Computed values

r2SCAN meta-GGA run on Ba1 Ca2 La1 Pd1 [P4/mmm, No. 123] finished: bulk modulus = 27 GPa
r2SCAN meta-GGA run on Pt4 Rh4 Ti1 [Cm, No. 8] finished: bulk modulus = 265 GPa
r2SCAN meta-GGA run on BiCoSe2 [R-3m] finished: bulk modulus = 77 GPa
r2SCAN meta-GGA run on Ca1 Cu1 In6 [P4/mmm, No. 123] finished: bulk modulus = 50 GPa
r2SCAN meta-GGA run on Ho3Al2 [P42/mnm] finished: bulk modulus = 64 GPa
r2SCAN meta-GGA run on Cd1 Ni4 Tm1 [F-43m, No. 216] finished: bulk modulus = 152 GPa
r2SCAN meta-GGA run on Au4 In1 Pd1 [C2/m, No. 12] finished: bulk modulus = 143 GPa
r2SCAN meta-GGA run on B2 O6 Sn1 Zn1 [R-3, No. 148] finished: bulk modulus = 170 GPa
r2SCAN+rVV10 run on La6 P3 Se2 Te1 [C2/m, No. 12] finished: bulk modulus = 74 GPa
r2SCAN meta-GGA run on YScRh2 [P4/mmm] finished: bulk modulus = 131 GPa
r2SCAN+U run on CuMnAsO6 [P-31c] finished: bulk modulus = 176 GPa
r2SCAN meta-GGA run on Co9 Si2 Y1 [I41/amd, No. 141] finished: bulk modulus = 164 GPa
r2SCAN meta-GGA run on κ-Zr9Mo4O3 finished: bulk modulus = 165 GPa
r2SCAN meta-GGA run on Ca1 O3 Te1 [P21, No. 4] finished: bulk modulus = 30 GPa
r2SCAN meta-GGA run on Co7 Ti2 [Fmmm, No. 69] finished: bulk modulus = 179 GPa
r2SCAN meta-GGA run on Mn1 Mo1 Ta4 [P4/mmm, No. 123] finished: bulk modulus = 229 GPa
r2SCAN meta-GGA run on Al1 Ga2 Ni3 [P4/mmm, No. 123] finished: bulk modulus = 178 GPa
r2SCAN meta-GGA run on C2 Nb1 V1 [R-3m, No. 166] finished: bulk modulus = 283 GPa
r2SCAN meta-GGA run on Cu4 La3 Mg2 [C2/m, No. 12] finished: bulk modulus = 51 GPa
r2SCAN meta-GGA run on Pd1 Pt5 [P4/mmm, No. 123] finished: bulk modulus = 248 GPa
r2SCAN meta-GGA run on Gd3 O6 Sc1 [R-3, No. 148] finished: bulk modulus = 150 GPa
r2SCAN meta-GGA run on Co4 Ni1 Ti5 [P4/mmm, No. 123] finished: bulk modulus = 162 GPa
r2SCAN+rVV10 run on cotunnite-type PbBr2 [Pnma] finished: bulk modulus = 27 GPa
r2SCAN meta-GGA run on Pd3Cu2Ga4 [C2/m] finished: bulk modulus = 139 GPa
r2SCAN+rVV10 run on C16H14CoN4O2S2 [P-1] finished: bulk modulus = 14 GPa
r2SCAN meta-GGA run on K2Li(NH2)3 [P42/m] finished: bulk modulus = 20 GPa
r2SCAN meta-GGA run on Ag6 F12 Se1 [R-3, No. 148] finished: bulk modulus = 61 GPa
r2SCAN+U run on Fe2 O24 P6 Ti1 V3 [P1, No. 1] finished: bulk modulus = 144 GPa
r2SCAN+rVV10 run on Bi1 Ce2 N1 [P4/nmm, No. 129] finished: bulk modulus = 60 GPa
r2SCAN+rVV10 run on C26H24MnN6O2S2 [P-1, No. 2] finished: bulk modulus = 15 GPa
r2SCAN+rVV10 run on P2 S6 Sc1 [R3, No. 146] finished: bulk modulus = 22 GPa
r2SCAN meta-GGA run on Ca1 Ga6 Y2 [P6/mmm, No. 191] finished: bulk modulus = 72 GPa